Simulation summary

r2SCAN+rVV10 predicts that Ir<sub>2</sub>Pt [P-3m1] has an electronic density of states near the Fermi level (within about 0.2 eV) of 1.109 states/eV per atom and an average v<sub>F</sub> of 4.949 10⁵ m/s.